{"formula": "GaAs", "case": "-1.2% uniaxial strain along [110]", "xc": "Tersoff (force field)", "energy relative to the unstrained cell [meV/atom]": 1.038, "uniaxial stress, positive in tension [GPa]": -1.232}
{"formula": "Ga3BP4", "sg": "P-43m", "xc": "PBE+D3", "remark": "doubtful: it includes the strain energy of another functional's geometry", "energy of mixing from BP and GaP in the F-43m structure [meV/atom]": 144.3}
{"formula": "tetragonal ZrCu", "sg": "P4/nmm, tetragonal", "xc": "GGA-PBEsol", "volume [Å³ per atom]": 16.8}
{"formula": "cubic Ta3AlC", "sg": "Pm-3m, cubic", "xc": "GGA-PBEsol", "energy of formation [eV per atom]": -0.14}